With DFT-r2SCAN, we obtain for AgCu [No. 123] a volume per atom of 14.4 Å³ per atom.